r2SCAN predicts that a cobalt dopant on an yttrium site (Co_Y) in C-type Y2O3 (6-coordinate Y site, mean Y–O bond length 2.28 Å, spin-only moments 3 μB (charge +1) and 4 μB (charge 0), charge +1 in a higher-lying local minimum) (remark: the same atoms are lower as another defect) has a configuration coordinate displacement ΔQ for the +1/0 transition of 2.93 amu^½ Å and a maximum ionic displacement between the +1 and 0 charge states of 0.36 Å.
r2SCAN predicts that Th diffusion along the coherent interface of Ir(111) with Ru(0001) (1:1 interface supercell, azimuthal rotation 0°, misfit strain of 0.5% and 0.5% taken up by Ru) (remark: this method missed its lab check; an idealized interface) has a Q along [-101] (formation + migration) of 3.05 eV, a Q along [1-21] (formation + migration) of 3.05 eV, an activation energy in the easiest direction minus the bulk value of 0.05 eV and a Qgb − Qv + E_seg (minimum over directions, E_seg < 0 for segregation) of 0.06 eV.